Computed values

La2NiZnO6 [C2/m, No. 12], neutral v_Zn defect, 40-atom cell
functional: r²SCAN
net spin magnetization integrated over the cell: 2 Bohr magnetons
maximum local spin moment: 0.124 Bohr magnetons

AgCu2PS4 [Pmn21, No. 31], Ir_Ag defect, 1 in 4
functional: AM05
net spin magnetization integrated over the cell: 1.988 Bohr magnetons
maximum local spin moment: 0.853 Bohr magnetons